Simulation summary

Q: What does r2SCAN meta-GGA give for NaCaBe2(BO3)2F (space group Cc) (remark: signs depend on the cell's orientation)?
A: The EO coefficient r42 is -0.73 pm/V, the EO coefficient r13 is 0.61 pm/V, the EO coefficient r11 is -0.61 pm/V, the EO coefficient r23 is -0.58 pm/V, the EO coefficient r62 is -0.49 pm/V and the EO coefficient r51 is 0.41 pm/V.

Task: estimate the r2SCAN meta-GGA result for Zr₃Y₄O₁₂ (space group P1) (remark: signs depend on the cell's orientation).
Answer: EO coefficient r11 1.67 pm/V, EO coefficient r13 -1.26 pm/V, EO coefficient r53 1.25 pm/V, EO coefficient r12 1.00 pm/V, EO coefficient r22 0.98 pm/V and EO coefficient r23 -0.90 pm/V

Q: What does r2SCAN meta-GGA give for ordered BaW₀.₅Mo₀.₅O₄ (space group I4̄) (remark: signs depend on the cell's orientation)?
A: The EO coefficient r63 is -0.08 pm/V, the EO coefficient r13 is -0.05 pm/V, the EO coefficient r51 is -0.03 pm/V and the EO coefficient r41 is -0.02 pm/V.

Q: What does r2SCAN meta-GGA give for TiSrGe₂O₇ (space group C2) (remark: signs depend on the cell's orientation)?
A: The EO coefficient r63 is 1.30 pm/V and the EO coefficient r61 is -0.25 pm/V.

Q: What does r2SCAN meta-GGA give for barium nitridoborate (space group P2₁2₁2₁) (remark: signs depend on the cell's orientation)?
A: The EO coefficient r52 is -0.83 pm/V, the EO coefficient r63 is -0.35 pm/V and the EO coefficient r41 is -0.17 pm/V.

Task: estimate the r2SCAN and r2SCAN+rVV10 result for Ag4HfTe4 (space group I-42m) (remark: signs depend on the cell's orientation).
Answer: EO coefficient r41 0.40 pm/V and EO coefficient r63 -0.06 pm/V

Task: estimate the r2SCAN meta-GGA result for AlCuGeS₄ (space group I4̄) (remark: signs depend on the cell's orientation).
Answer: EO coefficient r41 3.01 pm/V, EO coefficient r63 2.43 pm/V, EO coefficient r51 -2.01 pm/V and EO coefficient r13 -1.78 pm/V

Q: What does r2SCAN meta-GGA give for Zn₂MoO₇Te (space group P2₁) (remark: signs depend on the cell's orientation)?
A: The EO coefficient r61 is 0.54 pm/V and the EO coefficient r22 is 0.28 pm/V.

Task: estimate the r2SCAN meta-GGA result for InMg₂BiO₆ (space group R3) (remark: signs depend on the cell's orientation).
Answer: EO coefficient r13 2.85 pm/V, EO coefficient r11 -1.64 pm/V, EO coefficient r33 -1.30 pm/V, EO coefficient r22 1.16 pm/V, EO coefficient r41 0.14 pm/V and EO coefficient r51 0.01 pm/V

Task: estimate the r2SCAN and r2SCAN+rVV10 result for Sn₃BaS₄ (space group Pm) (remark: signs depend on the cell's orientation).
Answer: EO coefficient r53 -2.34 pm/V, EO coefficient r21 -1.33 pm/V, EO coefficient r13 -1.29 pm/V and EO coefficient r51 0.95 pm/V

Task: estimate the r2SCAN and r2SCAN+rVV10 result for Mg2Sn2As3P (space group C2) (remark: signs depend on the cell's orientation).
Answer: EO coefficient r52 2.20 pm/V and EO coefficient r22 0.17 pm/V

Task: estimate the r2SCAN meta-GGA result for niobium mononitride (space group I4₁md) (remark: signs depend on the cell's orientation).
Answer: EO coefficient r51 -1.69 pm/V, EO coefficient r13 -1.55 pm/V and EO coefficient r33 -0.91 pm/V